| crystal | symmetry | case | functional | result |
|---|---|---|---|---|
| CdGeN2 | R3m | (11-20) surface, 6.7 Å film | PBE | surface energy γ 0.56 J/m^2 |
| monoclinic ordered Ta₀.₂₅Nb₀.₇₅N | Cm | O_{N} (next to 6 Nb), sublattice concentration 1/12 | PBEsol | energy of substitution -0.87 eV |
| rhombohedral Pb₄SeSnTe₄ | R3m | (112̄0) slab, t_film = 4.6 Å | PBE | valence band maximum below the vacuum level 4.76 eV |
| tetragonal ordered Na₂S₀.₅Se₀.₅ | P4/mmm | (101) slab, t_film = 15.3 Å | PBEsol | electron affinity (EA) 1.83 eV |